Calculated properties

| Crystal | Space group | Case | Functional | Density of states within about 0.2 eV of the Fermi energy [states/eV per atom] |
|---|---|---|---|---|
| theta-Al₂Cu | #140 | (100) slab, 11.9 Å slab | AM05 | 0.397 |
| orthorhombic PdSi | - | (100) slab, 5.5 Å slab | DFT-PBEsol | 0.525 |
| NiSi | #59 | (010) slab, 14.7 Å slab | DFT (LDA) | 0.332 |
| 4Hc-TaSe₂ | - | sheet, 1 layer thick | PBE+D3(BJ) | 0.805 |